Simulation summary

## hydroxylated α-Al2O3(0001) slab carrying 15.3 bridging OH groups per square nanometer of surface, C atom (in a molecule with no bond to the surface; bonded to 3 H and C; one of 2 alike) of intact adsorbed 3-hexyne, adsorbed at an areal density of 0.73/nm²
r2SCAN ΔSCF on r2SCAN+rVV10 geometries results
C 1s binding energy (referenced to the vacuum level of the adsorbate-free surface, calibrated to one measured line): 289.63 eV

## α-cristobalite SiO2(101) surface with 4.9 single silanol groups per nm², C atom (in C4H12NO3Si; bonded to N and 3 C) of the adsorbed product of the step O-SiH2(NHtBu)* + O3 → O-SiH(NHtBu)(OOOH)* (earlier: SiH2(NHtBu)2 binds at O-H and loses NHtBu as tBuNH2), adsorbed at an areal density of 0.61/nm²
r2SCAN ΔSCF on r2SCAN+rVV10 geometries results
remark: its lab check passed, but had no case like this; the product may have lower forms
C 1s binding energy (referenced to the vacuum level of the adsorbate-free surface, calibrated to one measured line): 291.63 eV

## bare (-111) surface of monoclinic HfO2, C atom (in C4H9O; bonded to O and 3 C) of reacted tBuOH (split into C4H9O (on Hf) and H (on O)), adsorbed at an areal density of 0.76/nm²
HSE06 ΔSCF on r2SCAN+rVV10 geometries results
remark: its lab check passed, but had no case like this; other products may be lower
C 1s binding energy (referenced to the vacuum level of the adsorbate-free surface, calibrated to one measured line): 291.54 eV

## chlorinated rutile TiO2(110), with 2.6 terminal Cl and 2.6 bridging Cl per nm², C atom (bonded to 3 H and C) of intact adsorbed EtSH, adsorbed at an areal density of 0.87/nm²
PBEsol ΔSCF on r2SCAN+rVV10 geometries results
remark: its lab check passed, but had no case like this
C 1s binding energy (referenced to the vacuum level of the adsorbate-free surface, calibrated to one measured line): 290.59 eV